Simulation summary

ZnRh2SnO6 (space group P21) by r2SCAN+rVV10 => volumetric mass density 7.16 g cm⁻³, energy above the lowest-energy combination of other phases 43 meV atom⁻¹, crystal binding energy relative to isolated atoms 4.76 eV/atom
monoclinic InSi3N5 (space group P21) by DFT (r2SCAN) => volume 11.6 Å3/atom
BiNbSb2Te6 (space group P312) by r2SCAN+rVV10 => volume 31.9 Å3/atom
monoclinic PtSiO4 (space group P21/c) by DFT (r2SCAN) => volume 9.2 Å3/atom
trigonal Co-Ru compound CoRu3 (space group P-3m1) by DFT (r2SCAN) => heat of formation 0.06 eV/atom
BaAl2Ge (space group P4mm) by DFT (r2SCAN) => heat of formation -0.29 eV/atom
orthorhombic molybdenum nickel silicide MoNi2Si2 (space group Cmc21) by DFT (r2SCAN) => volume 12.8 Å3/atom
monoclinic InZr2SiN5 (space group C2/c) by DFT (r2SCAN) => calculated band-gap energy 2.24 eV